First-principles data

monolayer of In₂Se₃ based on the α-In₂Se₃ structure, at +1% biaxial strain, uniform polarization reversal at fixed lattice, starting with the fourfold metal below and sixfold above, s is the path length over all atoms by r²SCAN+rVV10 (remark: not checked against measurements) => height of the middle anion above the metals' mean at s = 0.27 Å 0.41 Å, height of the middle anion above the metals' mean at s = 0.55 Å 0.40 Å, height of the middle anion above the metals' mean at s = 0.83 Å 0.36 Å, height of the middle anion above the metals' mean at s = 1.05 Å 0.33 Å, height of the middle anion above the metals' mean at s = 1.31 Å 0.28 Å, height of the middle anion above the metals' mean at s = 1.58 Å 0.23 Å